When Si(CH3)3 on Ru(0001) is calculated with rev-vdW-DF2 (remark: this method missed its lab check), the energy of formation from CH4(g), SiH4(g) and H2(g) is -0.53 eV. We ran RPBE//rev-vdW-DF2 on the reaction Al(Me-amd)(CH3)2* → Al(CH3)2* + Me-amd* on Al/Co-terminated CoAl(110) (Me-amd: N,N'-dimethylacetamidinate) (remark: the barrier may be far too high, as the path may not begin at the reactant's lowest pose) and found that its saddle-point energy with respect to the gaseous reactant is 0.57 eV. When a vacancy of O at the 180° domain wall on (11-20) in R3c LiNbO3 (Y-type wall, q = +2, defect at (0.875, 0.25, 0.625) in the rhombohedral cell of the paraelectric parent, 82 Å² of wall per defect) is calculated with HSE06 on r2SCAN+rVV10 geometries (remark: not checked against measurements; uncorrected for its images' field, which can attract the wall), the domain-wall binding energy of the defect (positive = bound) is 0.146 eV and the abs(E_domain 1 − E_domain 2) of the defect is 0.002 eV. We ran DD-r2SCAN on the H–H complex (H_i–H_i) in tetragonal zirconium silicate (I41/amd) (minimum-energy configuration at every charge state) (remark: the pair may not be bound; not checked against measurements) and found that its (−2/0) level relative to the valence band maximum is 6.42 eV, its pressure derivative of the (0/-2) level position above the valence-band maximum is 9 meV/GPa and its shift per unit pressure of the (0/-2) trap depth measured from the conduction band edge, EC − ET is 17 meV/GPa. We ran rev-vdW-DF2 on one Nb atom on a free-standing trigonal-prismatic (1H) NbS2 monolayer missing one S atom from its upper face (as adsorbed, incident from above) and found that its Bader effective charge of Nb, positive for electron loss is 0.77 e, its site-projected moment of Nb (Hirshfeld scheme) is 0.00 Bohr magnetons, its total spin magnetic moment is 0 Bohr magnetons, its shortest Nb–S interatomic distance is 2.38 Å and its shortest Nb-Nb separation is 2.68 Å. We ran r2SCAN+rVV10//rev-vdW-DF2 on the reaction TaF5(g) + 5 AlCl3(g) + 5/2 H2(g) → Ta(s) + 5 AlCl2F(g) + 5 HCl(g) (remark: this method missed its lab check, putting depositions too far uphill) and found that its ΔEel for the reaction is 4.46 eV, its Gibbs free energy change at 200 °C for gaseous reactants and products each at 1 bar is 3.17 eV, its Gibbs free energy change at 300 °C for gaseous reactants and products each at 1 bar is 2.90 eV and its Gibbs free energy change at 400 °C for gaseous reactants and products each at 1 bar is 2.63 eV. We ran r2SCAN+rVV10 on a short-circuited Pt(001)/BaTiO3(001)/Pt(001) capacitor with a tetragonal P4mm film (16 cation planes thick, ending in TiO2 below and BaO above, fcc Pt strained to fit the film, abrupt single-domain model, polarized toward the top interface, reached by spontaneous reversal from the opposite polarity, at the interface that the polarization points away from) (remark: not checked against measurements) and found that its areal density of O(film)–Pt(electrode) contacts is 12.7 per nm², its shortest contact distance between film O and electrode Pt atoms is 2.10 Å, its average O(film)–Pt(electrode) bond length is 2.11 Å, its areal density of Ti(film)–Pt(electrode) contacts is 25.4 per nm², its shortest contact distance between film Ti and electrode Pt atoms is 2.94 Å and its average Ti(film)–Pt(electrode) bond length is 2.95 Å. We ran harmonic transition-state theory on optB88-vdW//rev-vdW-DF2 on the reaction CH2C* → CH2* + C* on Si-terminated C54-TiSi2(111) (remark: the same calculation in rev-vdW-DF2 missed its lab check on barriers) and found that its base-10 logarithm of the forward reaction rate constant in s⁻¹ at 200 °C is 0.2, its base-10 logarithm of the forward reaction rate constant in s⁻¹ at 300 °C is 2.5 and its base-10 logarithm of the forward reaction rate constant in s⁻¹ at 400 °C is 4.1. We ran rev-vdW-DF2 on CCHCHCHCHO on Ni(111) and found that its net Bader charge of the adsorbate is -1.01 e, its adsorption-induced work function change at a coverage of one adsorbate per 0.85 nm² is -0.78 eV and its harmonic ν_max of the adsorbate is 3017 1/cm. We ran ωB97M-V/SMD//B3LYP-D4 with no outer waters on the ligand-exchange equilibrium [Ge(H2PO4)(OH)3(H2O)] + H3PO4 ⇌ [Ge(H2PO4)2(OH)2(H2O)] + H2O in water (ligand, in any protonation state: phosphate) (remark: not checked against measurements, and ωB97M-V/SMD's mean absolute error on binding constants is 8.1 log units) and found that its log Keq at 25 °C is 0.7 and its standard-state reaction Gibbs free energy (25 °C) is -4.2 kJ mol⁻¹. We ran PBEsol on r2SCAN+rVV10 geometries on Ruddlesden-Popper-type Sr4Ti3O10 ((001) film at -0.5% biaxial strain, space group Cmce, the ideal Ruddlesden-Popper cell's axes a ≤ b) (remark: this method missed its lab check) and found that its electronic contribution to the permittivity along a is 5.76, its high-frequency relative permittivity ε∞ in the b direction is 5.76 and its ε∞ (E ∥ c) is 5.49. When MeCHO adsorbed on α-cristobalite SiO2(101) with 2.4 OSiMe3 and 2.4 OH per nm² (coverage 0.61 per nm², reacted: C3H7O (with CH3 from the surface, on Si)) is calculated with HSE06-D3//r2SCAN+rVV10 (remark: not checked against measurements; one of several forms of this termination; other products may be lower), the energy change on reactive adsorption of the gas-phase molecule (negative if exothermic) is -1.93 eV. When gaseous ZnCl(NH2) (name: amidochlorozinc) is calculated with binary-encounter-Bethe (BEB) theory on Hartree-Fock orbitals with an ωB97M-V threshold (remark: not checked against measurements), the total cross section for ionization by electron impact at 10 eV is 0.0202 Å², the total cross section for ionization by electron impact at 12 eV is 0.253 Å², the total cross section for ionization by electron impact at 15 eV is 1.27 Å², the total cross section for ionization by electron impact at 20 eV is 3.12 Å², the total cross section for ionization by electron impact at 30 eV is 5.62 Å² and the total cross section for ionization by electron impact at 50 eV is 7.84 Å². When gaseous Ir(SiH3)⁻ (doublet, anion of: (silyl)iridium) is calculated with ωB97X-D3(BJ), the E_ZPE is 0.619 eV, the ω_min (harmonic) is 331 1/cm and the highest normal-mode frequency (harmonic) is 2047 1/cm. We ran harmonic transition-state theory on r2SCAN+rVV10//rev-vdW-DF2 on the cyclo[CH(SiCl3)CHCHCHCH](a) → Cp(a) + SiCl3(a) step on a CoSi(100) slab with mixed Co–Si termination (remark: the same calculation in rev-vdW-DF2 missed its lab check on barriers; the slab's lower magnetic state isn't used) and found that its base-10 logarithm of the forward reaction rate constant in s⁻¹ at 200 °C is -1.8, its base-10 logarithm of the forward reaction rate constant in s⁻¹ at 300 °C is 0.7, its base-10 logarithm of the forward reaction rate constant in s⁻¹ at 400 °C is 2.6, its common logarithm of the rate constant of the back reaction in s⁻¹ per site, at 300 °C and unit coverages is -7.5 and its log₁₀ of the surface reaction probability per collision from the gas phase at 300 °C is -2.8. We ran ωB97M-V//ωB97X-D3(BJ) on the gas-phase ion-pair formation e⁻ + GaMe2(OiPr) → GaMe2⁺ + OiPr⁻ + e⁻ (remark: not checked against measurements) and found that its thermodynamic energy threshold E_thr at 0 K is 8.27 eV.